Calculated properties

sphalerite-type AlN with Zn and Sn occupying 12.5% and 12.5% of the cation sublattice, respectively, stress-free, one quasi-random Al36Zn6Sn6N48 cell
functional: HSE06 on r²SCAN+rVV10 geometries
remark: not checked against measurements
highest filled level relative to the wurtzite phase's (aligned at the anions): -0.21 eV
lowest empty level relative to the wurtzite phase's (aligned at the anions): 0.05 eV